Calculated properties

crystal & space group & system & experimental value & method & remark & calculated min. direct gap [eV] \\
\hline
Si6GeCSn4 & C2 & +2.4% biaxial strain in the (001) plane, other dimensions held & - & HISS & doubtful & 0.368 \\
rhombohedral Ba$_3$V$_2$O$_8$ & R-3m, No. 166 & +0.75% strain applied along the [1-100] axis & unstrained Ba3V2O8 (rhombohedral, R-3m): optical gap = 4.0 eV (fundamental absorption boundary, optical absorption) & HSE06 & - & 5.545 \\